pristine (001) facet of monoclinic-phase HfO2, ordered monolayer of the alcohol C12H26O (R-OH → RO* + H*, R = dodecyl, H* on a surface anion), 2.53 molecules per square nanometre, with 2 in the computational cell by r2SCAN+rVV10 on rev-vdW-DF2 geometries (remark: this kind of calculation missed its lab check; such changes were mostly too negative; includes a rearrangement of the surface) => coating-induced work function change Δφ from the vacuum level shift under flat-band conditions -0.95 eV
clean Cu(111) single-crystal surface, ordered monolayer of the phosphonic acid C11H26NO3P (R-PO(OH)2 → RPO3H* + ½ H2, R = 11-aminoundecyl), 4.55 molecules per square nanometre, with 1 in the computational cell by rev-vdW-DF2 (remark: this kind of calculation missed its lab check; such changes were mostly too negative) => overlayer-induced change in work function ΔW -0.49 eV